Simulation summary

compound, space group, system, functional, surface energy [J/m²], lab value
In2Se, "P-3m1, No. 164", (01-11) surface plane, r2SCAN+rVV10, 0.4, -
ZrO2, "R-3, No. 148", (41-50) surface plane, DFT (r2SCAN), 1.0, "ZrO2 (monoclinic, P21/c): mean surface energy = 2.9 J/m² (surface enthalpy, hydrated surface, averaged over facets, calorimetry on nanoparticles)"